{"compound": "Ba5PtSb2", "space_group": "Pnma", "system": "121Sb Mössbauer spectrum", "method": "r2SCAN+rVV10", "isomer shift against InSb (Sb) [mm/s]": 1.19, "quadrupole coupling (Sb) [mm/s]": -2.34, "field gradient Vzz (Sb) [×10²¹ V/m²]": 5.34, "field gradient's asymmetry (Sb)": 0.17}